DFT results

crystal, symmetry, system, functional, remark, result
boron phosphide, F-43m, "He in an interstitial site at the coherent twin boundary with (111) twin plane, rotation twin, defect charge 0, referenced to its lowest-energy bulk configuration", PBEsol on rescaled r2SCAN geometries (VASP), not checked against measurements, relative energy of the site adjacent to 3 B and 3 P atoms at a distance of 0.0 Å from the middle of the fault -0.522 eV
Ag, Fm-3m, "Be on Ag's site at the coherent twin boundary on (111), relative to its site in the bulk", PBEsol on rescaled r2SCAN geometries (VASP), not checked against measurements, "relative energy of the site with local hexagonal stacking at a distance of 0.0 Å from the middle of the fault -0.018 eV; site energy ΔE in a cubic (ABC) stacking environment, 2.4 Å from the central plane of the planar defect 0.002 eV"
copper, Fm-3m, "solute element Pt at the (100)-oriented free surface, non-reconstructed (9 -1 1) slab, steps ∥ [011], 11.4 Å terraces, 7.6 Å of step per Pt atom, E = 0 for Pt occupying a first-layer Cu lattice site at the terrace center", r2SCAN+rVV10 on rescaled PBEsol geometries, not checked against measurements, relative energy of the solute on a step-edge Cu lattice site 0.03 eV; site energy E_site of an impurity substituting for an outermost-layer Cu atom at the bottom of the step -0.24 eV; relative energy of the step-bound adatom configuration (additional Cu atom taken at the bulk energy per atom) 0.60 eV; terrace adatom site energy E_site (bulk reference for the extra host Cu atom) 1.16 eV
Au, Fm-3m, "Be on Au's site at the intrinsic stacking fault on (111), relative to its site in the bulk", r2SCAN (VASP), not checked against measurements; a lower structure may be missing, "relative energy of the site with local hexagonal stacking at a distance of 1.2 Å from the middle of the fault 0.003 eV; site energy ΔE in a cubic (ABC) stacking environment, 3.6 Å from the central plane of the planar defect -0.009 eV; site energy ΔE in a cubic (ABC) stacking environment, 6.0 Å from the central plane of the planar defect 0.004 eV; site energy ΔE in a cubic (ABC) stacking environment, 10.7 Å from the central plane of the planar defect 0.002 eV"